CdInBr<sub>3</sub> in Pnma by r²SCAN+rVV10 → mean Bader charge (Cd) 1.08 e, mean Bader charge (In) 0.75 e, mean Bader charge (Br) -0.61 e
BaPbCr<sub>2</sub>O<sub>8</sub> in C2/m by DFT-r2SCAN → field gradient Vzz (Ba) -19.7 ×10²¹ V/m², field gradient's asymmetry (Ba) 0.16, quadrupole coupling size (Ba) 113 MHz, highest NQR line (Ba) 56.5 MHz, field gradient Vzz (Pb) -19.6 ×10²¹ V/m², field gradient's asymmetry (Pb) 0.04
Cs3VOF5 in I4mm by r²SCAN+U → theoretical least direct gap 2.31 eV
Pd<sub>5</sub>CdP in P4/mmm by DFT-r2SCAN → bulk modulus 164 GPa
AlTiN2 in P4/mmm by DFT-r2SCAN → daylight through a 10 nm film 91 %, width of hyperbolic range 0.10 eV, mean interband ε2 from 800 to 2500 nm 1.6
CaY<sub>6</sub>Se<sub>8</sub> in Fm-3m by r²SCAN+rVV10 → states at the Fermi level 0.24 per eV per atom
HfZr<sub>6</sub>Rh<sub>2</sub> in C2/m by DFT-r2SCAN → unscreened plasma energy of free electrons 3.36 eV, least unscreened plasma energy over polarisations 2.73 eV, lowest plasmon 16.89 eV, plasmonic quality −ε1/ε2 at 633 nm 0.17, sunlight absorbed by an opaque piece 37 %, daylight through a 10 nm film 20 %
AgBiSn2Te4 in P2/m by r²SCAN+rVV10 → interband ε2 (3 eV) 16, interband ε2 (5 eV) 3.0